| crystal | symmetry | case | method | remark | m_loc(K), q = +1, PAW-sphere projection [Bohr magnetons] |
|---|---|---|---|---|---|
| cubic boron arsenide | F-43m, cubic | K_B center | r2SCAN | this charge state isn't settled | 0.05 |